First-principles data

LaSrB₁₂ in P4/mmm
functional: DFT (r2SCAN)
remark: metallic, and in good metals electrons carry most of the heat
B/G: 1.27
longitudinal speed of sound: 9.16 km s⁻¹
v_t: 5.67 km s⁻¹
Debye sound velocity v_D: 6.26 km s⁻¹
T_Debye: 855 K
minimum lattice contribution to the thermal conductivity: 2.4 W/mK